First-principles data

We ran DFT-PBEsol on silica (P6₃22) and found that its electron effective mass m* is 0.57 m₀. In experiments on SiO2 (amorphous), the electron mass is 0.5 m_e (film, tunnelling effective mass, thermally grown thin oxide, Fowler-Nordheim tunnelling).